Computed values

At the SevenNet-l3i5 (machine-learned potential) level, K$_2$TlAsBr$_6$ (R3) shows a formation energy of -1.15 eV per atom.
At the PBEsol level, MgZn2In2Se6 (P1) (+2% biaxial strain in the (100) plane) shows a lowest optical phonon at the zone centre (negative if imaginary) of 44.24 cm⁻¹.